Simulation summary

Calculations on BaTiO3 in its perovskite form ((110) film clamped to the lattice of SrRuO3, space group Amm2, pseudocubic axes a ≤ b) with r²SCAN+rVV10 (remark: not checked against measurements; the cell is polar, so this may be a frozen ferroelectric's response) yield an ionic polarization from formal charges of 20.8 μC/cm².
With CCSD(T)//ωB97X-D3(BJ), we obtain for the gas-phase dissociative ionization e⁻ + BMe(OH) → BMe⁺ + OH + 2 e⁻ (remark: not checked against measurements) a thermochemical threshold energy at 0 K of 13.92 eV.
Calculations on gaseous Zr(C5H4SiMe3)(C7H7) (C5H4SiMe3 has SMILES C[Si](C)(C)c1cc[cH-]c1, C7H7 has SMILES C1=CC=C[CH-]C=C1) (from the crystal with space group P21/c, 4 formula units per primitive cell) with r²SCAN on an unrelaxed geometry taken from a crystal yield an energy of the S = 1 state relative to the S = 0 state of 186 kJ/mol.
Calculations on a C atom (bonded to 3 H and C) of gaseous trifluoroacetylacetone (enol) (Htfac) (in the isolated-molecule limit) with PBEsol ΔSCF on r²SCAN+rVV10 geometries yield a core-level C 1s binding energy (from the vacuum level, calibrated to one measured line) of 291.69 eV and a core-level C 1s binding-energy shift (relative to C bonded to 4 H in gaseous CH4) of 0.85 eV.
With r²SCAN ΔSCF, we obtain for an O atom (neighbours Zn at 1.97 Å (which has 4 O), In at 2.17 Å (5 O), In at 2.25 Å (6 O), In at 2.33 Å (6 O)) in In-Ga-Zn oxide (amorphous, 4:1:1 metal atomic ratio) (no defects, quench #1) (remark: not checked against measurements; a learned potential made the glass) a core-level O 1s binding-energy shift (relative to its element's mean in the defect-free film) of -0.19 eV.
Calculations on the Ne–Pt pair (neutral atoms, isolated) (lowest-lying state found, unrestricted orbitals) with scalar-relativistic r²SCAN (remark: spin-contaminated, so the true ground state's may differ) yield a net number of unpaired spins (0.7 Å apart) of 0.00 and a net number of unpaired spins (0.8 Å apart) of 0.00.
With LAK, we obtain for Mg2TiIr5B2 (space group P4/mbm) (r2SCAN structure) a ballistic conductance per area (across the (001) plane) of 0.439 ×10¹⁵ S/m², a ballistic conductance per area (across the (100) plane) of 0.264 ×10¹⁵ S/m², a ballistic conductance per area (across the (110) plane) of 0.251 ×10¹⁵ S/m², a ballistic conductance per area (across the (101) plane) of 0.426 ×10¹⁵ S/m² and a ballistic conductance per area (across the (111) plane) of 0.420 ×10¹⁵ S/m².
Calculations on the aqueous reaction HF + H11N5Si3 (SMILES N[Si]1(N)N[SiH2]N[SiH2]N1) → SiF(NH2)2(NHSiH2NHSiH2NH2) (pure water as a continuum only, non-dissociated solutes at 1 mol/L) with DLPNO-CCSD(T)/CBS//B3LYP-D4 plus ωB97M-V/SMD solvation (remark: checked against only a few measurements; the continuum hydrates HF too weakly) yield a Gibbs energy of reaction at 25 °C of -63.2 kJ/mol.
With DD-PBE0 on HSE06 geometries, we obtain for Cu on Si's site in Si2N2O (space group Cmc21) (charge +1, spin 2, about C1 symmetry, nucleus: Si with 1 O at 1.61 Å and 3 N at 1.71 to 1.74 Å, 3.15 Å from the atom with the most spin, mean of 2 alike) (remark: the isotropic part lacks core polarization) an isotropic ²⁹Si hyperfine coupling a of 7.89 MHz and an axial ²⁹Si hyperfine coupling b (A∥ = a + 2b) of -0.23 MHz.
With DLPNO-CCSD(T)/CBS//B3LYP-D4 plus ωB97M-V/SMD solvation, we obtain for the transformation of SiF(NH2)2(NHSiH3) plus H3PO4 into SiH3(NH2) plus SiF(NH2)2(OP(O)(OH)2) under aqueous conditions (pure water as a continuum only, non-dissociated solutes at 1 mol/L) (remark: checked against only a few measurements) a Gibbs energy of reaction at 25 °C of -40.8 kJ/mol.
With DFT-LDA, we obtain for TiO2 (anatase, 16 f.u.) with Sc on 1 of the Ti sites and F on 1 of the O sites (zero-stress geometry, most favorable configuration found, SG Pmm2, directions from the ideal anatase cell, a ≤ b) (remark: the same calculation in PBEsol on the r2SCAN+rVV10 structure missed its lab check) an optical permittivity along a of 6.41, an optical permittivity along b of 6.66 and an optical permittivity along c of 6.02.
Calculations on Ta(NMe2)5 adsorbed on bare Ge(100), with buckled dimers (p(2×2)) (coverage 0.78 per nm², intact) with RPBE-D3//r²SCAN+rVV10 (remark: the same calculation in r2SCAN+rVV10 missed its lab check; partly dissociated, with a bond stretched by over 18%; at best metastable, as a reacted form is lower in r2SCAN+rVV10) yield an adsorption energy (negative if bound) of -1.03 eV.
Calculations on the band of the bend of CH bonded to two C and Hf (mixed with the bend of OH bonded to Si; the 5th highest in wavenumber of 6 such; 3 modes per cell) at the reacting site after the step O-Hf(C5H5)(NMe2)2* → O-HfH(C5H5)(NMe2)* + MeN=CH2 (earlier: HfCp(NMe2)3 binds at O-H and loses NMe2 as HNMe2) on (101)-oriented alpha-cristobalite SiO2 with 4.9 Q3 Si-OH surface sites per nm² (slab model with a cell area of 1.6 nm²) with DFT (PBEsol) (remark: not checked against measurements; the product may have lower forms) yield an infrared intensity (per cell, field normal to the surface) of 67 km/mol.
With ωB97M-V//ωB97X-D3(BJ), we obtain for the gas-phase reaction HN(CH3)2 + cyclo[OSiH2OSiH2OSiH2OSiH2] → CH3N(CH3)SiH2OSiH2OSiH2OSiH2OH (second reactant: a molecular model of a siloxane ring of four Si; surface modeled: silica) (remark: not checked against measurements) a reaction enthalpy at 298 K of 29.1 kJ/mol, a Gibbs energy of reaction at 100 °C and 1 bar of 87.2 kJ/mol, a Gibbs energy of reaction at 200 °C and 1 bar of 103.2 kJ/mol, a Gibbs energy of reaction at 300 °C and 1 bar of 119.1 kJ/mol and a Gibbs energy of reaction at 400 °C and 1 bar of 134.8 kJ/mol.
With harmonic transition-state theory on r²SCAN+rVV10//rev-vdW-DF2, we obtain for *SiHI3 → *SiHI2 + *I on C54-TiSi2(111) (Si-terminated) (remark: the same calculation in rev-vdW-DF2 missed its lab check on barriers) a log10 of the forward rate constant in s⁻¹ (200 °C) of 9.3, a log10 of the forward rate constant in s⁻¹ (300 °C) of 9.8, a log10 of the forward rate constant in s⁻¹ (400 °C) of 10.3, a log10 of the backward rate constant in s⁻¹ (300 °C, per site at unit coverages) of 0.2 and a log10 of the reaction probability per collision from the gas (300 °C) of -2.2.
With r2SCAN meta-GGA, we obtain for an O vacancy holding one H in amorphous In-Zn oxide (In:Zn = 1:3) (defect charge +1, H bridging two Zn at 1.65 and 1.78 Å, H to nearest O 2.70 Å) (remark: a learned potential made the glass; this method's wavenumbers just missed their lab check) a highest harmonic wavenumber of H of 1335 cm-1 and a Bader charge of H of -0.43 e.
Calculations on gaseous CHBrI⁺ (singlet, cation of: bromoiodomethyl radical) with ωB97X-D3(BJ) yield a zero-point energy of 0.432 eV.
With r2SCAN meta-GGA, we obtain for a Ga atom (neighbours O at 1.83, 1.86, 1.87 and 1.87 Å; nearest metal Ga at 2.78 Å; 4.01 Å from the defect) at an O vacancy (charge +1; the missing O was bonded to 3 Ga; nearest metals Ga at 1.7 Å, Ga at 2.0 Å, Ga at 2.3 Å, Ga at 3.1 Å and Ga at 3.6 Å) in glassy Ga2O3 (remark: a learned potential made the glass; this form is never the stable one in HSE06) a net s spin on the atom (in its PAW sphere) of 0.005 electrons, a net p spin on the atom (in its PAW sphere) of 0.004 electrons and a net d spin on the atom (in its PAW sphere) of 0.000 electrons.
With scalar-relativistic PBE0, we obtain for an isolated pair of neutral Sb and Hg atoms (lowest electronic state found, head-on collision, by centre-of-mass energy) (remark: not checked against measurements) a distance of closest approach (at 1000 eV) of 0.772 Å and a distance of closest approach (at 3000 eV) of 0.568 Å.
With DFT (PBEsol), we obtain for the Σ3 (110) twist grain boundary in bcc Fe (remark: the same calculation in r2SCAN missed its lab check) a grain boundary energy of 0.601 J/m².
With r²SCAN+rVV10, we obtain for the ligand transfer F* + TiCl4 → Cl* + TiFCl3, which hands Cl to a top Al atom (originally bonded to 3 O and 3 F) on surface-fluorinated α-Al2O3(0001), 15.3 F nm⁻² (in-plane supercell area: 1.37 nm2) (remark: not checked against measurements) an adsorption energy before reaction (negative if bound) of -0.34 eV and a reaction energy (from the separated reactants to the separated products, in the surface's lowest form found) of 0.93 eV.
With rev-vdW-DF2, we obtain for dissociation of adsorbed CH3N(CH3)CHCH(CH3)O into CH3N(CH2)CHCH(CH3)O* and H* on Si-terminated NiSi2(111) (remark: not checked against measurements) a reaction energy (each species adsorbed separately) of -0.25 eV.
With LAK on r²SCAN geometries, we obtain for an O atom (bonded to 2 In and 1 Zn; 3.68 Å from the defect) at interstitial H (charge +1; as a hydroxyl; nearest metals Zn at 2.4 Å, Zn at 2.5 Å, In at 2.6 Å, In at 2.7 Å and In at 2.9 Å) in amorphous oxide of In and Zn in the atomic ratio 2:1 (remark: such values missed their lab check; a learned potential made the glass) a quadrupole coupling C_Q of ¹⁷O of 4.32 MHz.
With HSE06 hybrid DFT, we obtain for an interstitial O atom (O_i) in c-BN (charge state +1, 1 unpaired electron) (remark: from a small supercell, whose images affect the defect strongly) an on-site force constant of O (softest direction) of 11.5 eV/Å², an on-site force constant of O (intermediate direction) of 35.4 eV/Å² and an on-site force constant of O (stiffest direction) of 83.3 eV/Å².
With HSE06 hybrid DFT, we obtain for V_O + N near the interface of a-HfO2 on a-InGaZn4O7 (z = 6.7 Å into amorphous InGaZn4O7, with z = 0 at interface 1) (remark: one site in one model; shallow levels aren't counted; includes a wider rearrangement of the stack) a stable charge with the Fermi level at the VBM of amorphous InGaZn4O7 of 3 e and a stable charge with the Fermi level at the CBM of amorphous InGaZn4O7 of -1 e.
With r²SCAN+rVV10, we obtain for the reaction Ru(tmm)(CO)3 → Ru(tmm)(CO)2* + CO (Ru(tmm)(CO)3 = tricarbonyl(trimethylenemethane)ruthenium) at a full inhibitor layer of bis(dimethylamino)dimethylsilane (bound by SiMe2(NMe2)2 + H* → SiC4H12N* + C2H7N; 1.9 per nm²), less one molecule per cell, on disordered RuO2 adlayer on Ru(0001) with surface OH coverage of 3.8 per nm² (model of native RuOx on Ru) (1.57 nm² periodic slab model) (remark: not checked against measurements; an unconfirmed saddle; one patch of a glass that a learned potential made) a transition-state energy (relative to the separated reactants) of 0.80 eV, an activation barrier (from the adsorbed state) of 1.73 eV and a shift of the transition-state energy by the inhibitor (inhibited less uninhibited surface, each at its best site) of 0.48 eV.
With PBEsol ΔSCF on HSE06 geometries, we obtain for an O atom (bonded to 3 Hf at 1.95 to 2.23 Å; 0.1 Å into the amorphous SiO2 from the SiO2/HfO2 interface nearest the channel's lower face) in a stack of HfO2/SiO2 on strained Si0.75Ge0.25(001) with the in-plane lattice constant of Si (remark: atoms' shifts narrowly missed their lab check; one small model of the interface; the alloy is an ordered stand-in; a final state kept from drawing electrons into an empty level) a core-level O 1s binding-energy shift (relative to the mean line inside the amorphous SiO2 on the channel's upper face) of -1.02 eV, an initial-state part of the O 1s shift (relative to the mean line inside the amorphous SiO2 on the channel's upper face) of 0.03 eV and a final-state (screening) part of the O 1s shift (relative to the mean line inside the amorphous SiO2 on the channel's upper face) of -1.05 eV.
Calculations on initially bare amorphous HfO2, after replacing 0.8 O per nm² by 2 Cl each (1.20 nm² cell) with r²SCAN+rVV10 (remark: one patch of a glass that a learned potential made) yield a mean Bader charge (added Cl bonded to 2 Hf) of -0.69 e and a mean Cl-Hf bond length (added Cl bonded to 2 Hf) of 2.599 Å.
With r²SCAN+rVV10//rev-vdW-DF2, we obtain for Al(CH3CH(CH2)CH3)2* + RuCl2(CO)3* → Al(CH3CH(CH2)CH3)2Cl* + RuCl(CO)3* on the Al-terminated RuAl(100) surface (remark: the same calculation in rev-vdW-DF2 missed its lab check) an activation barrier from the separately adsorbed reactants of 0.78 eV.
Calculations on Cl on O's site in amorphous InGaZnO4 (cooled at 3 K/ps) (at an O site originally bonded to Zn at 2.02 Å, In at 2.07 Å, Zn at 2.10 Å, In at 2.12 Å) with HSE06 hybrid DFT (remark: a learned potential made the glass; not checked against measurements; one site in one model; the ion has left its site, so it's more like an interstitial near a neutral vacancy; includes a lasting rearrangement of the glass) yield a transition level below conduction band (+1/-1) of -0.75 eV.
With rev-vdW-DF2//r²SCAN+rVV10, we obtain for the reaction In(CH3)3(g) → In(CH3)2* + CH3* (dissociative adsorption; In(CH3)2 goes to the N atom and CH3 to the Al atom) at two bonded surface atoms (bare Al and bare N) on clean AlN(11-20) surface (1.07 nm² simulation cell) (remark: not checked against measurements) an adsorption energy before reaction (negative if bound) of -1.94 eV.
With HSE06 on r²SCAN geometries, we obtain for an O atom (neighbours Ga at 1.85 Å (which has 4 O), Zn at 1.93 Å (3 O), Zn at 2.23 Å (4 O), In at 2.37 Å (5 O); 3.3 Å from the defect) at an O vacancy (charge +1; the missing O was bonded to 4 Zn; nearest metals Zn at 1.9 Å, Zn at 1.9 Å, Zn at 2.7 Å, Zn at 2.7 Å and Zn at 3.4 Å) in In-Ga-Zn oxide (amorphous, 1:1:4 metal atomic ratio) (remark: not checked against measurements; a learned potential made the glass; it may ionize in a larger cell; this form is never the stable one in HSE06) an isotropic ¹⁷O hyperfine coupling of -34.0 MHz, a principal ¹⁷O hyperfine value (smallest in size) of -25.8 MHz, a principal ¹⁷O hyperfine value (middle in size) of -26.2 MHz and a principal ¹⁷O hyperfine value (largest in size) of -50.0 MHz.